DFT results

LiNbO3-type ZnGeO3 (R3c), Fe-for-Zn substitution (Fe(Zn)), 1 out of 8
functional: GGA-PBEsol
remark: doubtful: the moment doesn't fit the electron count, so bands are partly filled on this k-mesh
net spin moment of the cell: 4.112 μB
largest spin moment on one atom: 3.485 μB

GeSb2Te4 (R3m), Mo-for-Ge substitution (Mo(Ge)), 1 out of 4
functional: rVV10
remark: doubtful: the moment doesn't fit the electron count, so bands are partly filled on this k-mesh
net spin moment of the cell: 3.001 μB
largest spin moment on one atom: 2.155 μB

barium zirconium oxide BaZrO3 (I4/mcm), Co-for-Zr substitution (Co(Zr)), 1 out of 6
functional: r²SCAN+rVV10
remark: doubtful: the moment doesn't fit the electron count, so bands are partly filled on this k-mesh
net spin moment of the cell: 4.875 μB
largest spin moment on one atom: 3.222 μB

indium aluminum oxide InAlO3 (R3), Zn-for-Al substitution (Zn(Al)) (site 2 of 2), 1 out of 8
functional: DFT-LDA
net spin moment of the cell: 1 μB
largest spin moment on one atom: 0.139 μB

ordered InSe0.75S0.25, P-for-S substitution (P(S)) (site 2 of 2) in a sheet, 1 out of 4
functional: r²SCAN
net spin moment of the cell: 1 μB
largest spin moment on one atom: 0.370 μB

beta-MgMoO4, Si-for-Mg substitution (Si(Mg)) (site 2 of 2), 1 out of 4
functional: BLYP
remark: doubtful
net spin moment of the cell: 0.262 μB
largest spin moment on one atom: 0.173 μB

Hf2Zr2S5Se3 (P3m1), neutral S vacancy (site 2 of 5), 36-atom cell
functional: r²SCAN+D3(BJ)
remark: doubtful: the moment doesn't fit the electron count, so bands are partly filled on this k-mesh
net spin moment of the cell: 1.754 μB
largest spin moment on one atom: 0.254 μB

Ge2Si (P31m), neutral Ge vacancy (next to 4 Ge), 36-atom cell
functional: GGA-PBEsol
remark: doubtful
net spin moment of the cell: 0.246 μB
largest spin moment on one atom: 0.024 μB

Al3P2As (P3m1), Si-for-As substitution (Si(As)), 1 out of 4
functional: revTPSS
remark: doubtful: the moment doesn't fit the electron count, so bands are partly filled on this k-mesh
net spin moment of the cell: 0.556 μB
largest spin moment on one atom: 0.093 μB

Cu, Mo at a substitutional site (Mo(Cu)), 1 out of 27
functional: DFT-LDA
remark: doubtful
net spin moment of the cell: 0.003 μB

titanium ruthenium oxide TiRuO3 (R-3), neutral vacancy on the Ru sublattice (V(Ru)), supercell of 40 atoms
functional: TASK
net spin moment of the cell: 2 μB
largest spin moment on one atom: 0.342 μB

Cs3SO4F (P-43m), Se-for-F substitution (Se(F)), 1 out of 4
functional: DFT-LDA
net spin moment of the cell: 1 μB

RhPoBr, neutral Br vacancy in a sheet, 36-atom cell
functional: r²SCAN
net spin moment of the cell: 1 μB
largest spin moment on one atom: 0.117 μB

calcium molybdenum oxide CaMo2O4 (Imma), W-for-Mo substitution (W(Mo)), 1 out of 8
functional: rev-vdW-DF2
net spin moment of the cell: 0.002 μB
largest spin moment on one atom: 1.780 μB

HgZnC4N4S4 (P1), neutral vacancy on the N sublattice (V(N)), supercell of 28 atoms
functional: DFT-LDA
net spin moment of the cell: 1 μB
largest spin moment on one atom: 0.449 μB

magnesium iron tantalum oxide Mg2FeTaO6 (R3), Cl-for-O substitution (Cl(O)) (site 1 of 2), 16.7% Cl doping
functional: r²SCAN+rVV10
remark: not the ground state
net spin moment of the cell: 4 μB
largest spin moment on one atom: 3.428 μB

In5GaNAs5 (P1), neutral vacancy on the As sublattice (V(As)) (site 4 of 5), supercell of 24 atoms
functional: GGA-PBEsol
remark: doubtful
net spin moment of the cell: 0.111 μB
largest spin moment on one atom: 0.007 μB

Al2MnWO8 (Cmmm), Cd substituting for Al, 1 in 4
functional: TASK
net spin moment of the cell: 4.997 μB
largest spin moment on one atom: 3.087 μB

Mn3Sn2S2 (R-3m), neutral Mn vacancy, 28-atom cell
functional: r²SCAN
remark: doubtful: the moment doesn't fit the electron count, so bands are partly filled on this k-mesh
net spin moment of the cell: 25.19 μB
largest spin moment on one atom: 2.635 μB

hexagonal LiO (P63/mmc), Ge-for-Li substitution (Ge(Li)) (site 2 of 2), 1 out of 16
functional: r²SCAN
net spin moment of the cell: 3 μB
largest spin moment on one atom: 0.450 μB

K2Cu3Ge5O14 (P-1), neutral vacancy on the O sublattice (V(O)) (site 1 of 7), supercell of 48 atoms
functional: TM
remark: doubtful
net spin moment of the cell: 2 μB
largest spin moment on one atom: 0.638 μB

Rb5CoTeO2 (P4/mmm), Ba-for-Rb substitution (Ba(Rb)) (10-fold site), 1 out of 20
functional: r²SCAN
remark: doubtful: the moment doesn't fit the electron count, so bands are partly filled on this k-mesh
net spin moment of the cell: 8.5 μB
largest spin moment on one atom: 1.786 μB

intermetallic K3NaZn2Sn2 (Pm), neutral vacancy on the K sublattice (V(K)) (site 3 of 3), supercell of 32 atoms
functional: GGA-PBEsol
remark: doubtful: the moment doesn't fit the electron count, so bands are partly filled on this k-mesh
net spin moment of the cell: 0.581 μB
largest spin moment on one atom: 0.050 μB

lanthanum zirconium oxide La2ZrO5 (Cmcm), neutral vacancy on the La sublattice (V(La)), supercell of 32 atoms
functional: AM05
net spin moment of the cell: 1 μB
largest spin moment on one atom: 0.590 μB

chalcopyrite CuGaS2 (I-42d), Sb-for-S substitution (Sb(S)), 1 out of 16
functional: rMS-RPBEl
remark: doubtful
net spin moment of the cell: 0.109 μB
largest spin moment on one atom: 0.021 μB

indium gallium aluminum nitride InGaAlN3 (Cc), Si-for-N substitution (Si(N)) (next to 1 Al, 2 Ga and 1 In), 4.17% Si doping
functional: r²SCAN
net spin moment of the cell: 1 μB
largest spin moment on one atom: 0.249 μB

BaSrZnWO6 (F-43m), neutral vacancy on the Ba sublattice (V(Ba)), supercell of 40 atoms
functional: r²SCAN
net spin moment of the cell: 2 μB
largest spin moment on one atom: 0.115 μB

HfGeO4 (I41/amd), In-for-Ge substitution (In(Ge)), 1 out of 8
functional: WC
net spin moment of the cell: 0.978 μB
largest spin moment on one atom: 0.109 μB

YTlGeBr6 (P312), neutral Br interstitial (Br(i)), supercell of 27 atoms
functional: r²SCAN
net spin moment of the cell: 1 μB
largest spin moment on one atom: 0.231 μB

GeO2 (Pnma), Ga-for-Ge substitution (Ga(Ge)), 1 out of 8
functional: vdW-DF2
net spin moment of the cell: 1 μB
largest spin moment on one atom: 0.272 μB

ordered Rb2S0.5Se0.5 (R-3m), Ba-for-Rb substitution (Ba(Rb)) (10-fold site), 1 out of 16
functional: r²SCAN
remark: doubtful: the moment doesn't fit the electron count, so bands are partly filled on this k-mesh
net spin moment of the cell: 0.750 μB
largest spin moment on one atom: 0.049 μB

LiYB4H16 (P-42m), neutral H interstitial, 44-atom cell
functional: HLE16
net spin moment of the cell: 1 μB
largest spin moment on one atom: 0.415 μB